formula, symmetry, system, functional, remark, result
ordered Sn₀.₂₅Ge₀.₇₅O₂, "C2/m, monoclinic", "biaxially strained by +1% in the (001) plane, cell otherwise fixed", DFT-PBE, -, "E_strained − E_unstrained 2.765 meV/atom; average in-plane normal stress (+ tensile, − compressive) 4.668 GPa"
Al₃As₂Sb, "Imm2, orthorhombic", under uniaxial strain of +0.8% in the [100] direction, DFT-PBEsol, doubtful, static dielectric constant κ 12
Nb3Ga2, P4/mbm, -, RPBE, doubtful: it includes the strain energy of another functional's geometry, E_form -0.3 eV atom⁻¹
SnCu₄As₁₀, "R3m, rhombohedral", -, LAK, doubtful: it includes the strain energy of another functional's geometry, E_form 0.0 eV atom⁻¹
MnFe3Ni4, P2/m, +1.5% biaxial strain in the (001) plane, CHGNet 0.3.0 (machine-learned potential), -, atomic volume 11 Å^3/atom
ordered Si₀.₅Ge₀.₅, "P3̄m1, trigonal", -, GFN1-xTB (tight binding), -, C44 29.60 GPa
ordered Sn₀.₅GeSi₁.₅N₄, "Pm, monoclinic", "biaxially strained by +2.4% in the (010) plane, cell otherwise fixed", PET-MAD-S 1.6 (machine-learned potential), -, "E_strained − E_unstrained 18.09 meV/atom; average in-plane normal stress (+ tensile, − compressive) 9.854 GPa"
CrF₂ (chromous fluoride), "P2₁/c, monoclinic", "biaxially strained by +2.4% in the (100) plane, cell otherwise fixed", r2SCAN0, -, calculated Eg 5.1 eV
AlSc₂In₃N₆, "P31m, trigonal", -, DFT-r2SCAN, doubtful: it includes the strain energy of another functional's geometry, E_form -0.9 eV atom⁻¹
Mg3PAs, Pmm2, -, SevenNet-l3i5 (machine-learned potential), -, atomic volume 23 Å^3/atom
TiMg, R-3m, -, PET-MAD-S 1.6 (machine-learned potential), -, atomic volume 19 Å^3/atom
Pd₂NCl, "P4₂, tetragonal", -, DFT-PBE, -, theoretical density 5.486 g/cm³; average nearest-neighbor distance ⟨dNN⟩ 1.991 angstrom; unit cell dimension a 7.235 angstrom; cell length c 6.068 angstrom; average nearest-neighbor distance at the 2-coordinate Cl site 2.437 angstrom